Calculated properties

SrMg2Se4 (Immm) by r2SCAN+rVV10 -> mean atomic volume 24 Å³ per atom
Ca2 Cr3 Tb1 Te4 (P4mm, No. 99) by r²SCAN -> mean atomic volume 27 Å³ per atom